Cu2MgSiSeS3 [Cm] by r2SCAN+rVV10 -> bulk modulus 80 GPa
Ag2MgSnTe4 [I-42m, #121] by HSE06 -> calculated band gap 0.84 eV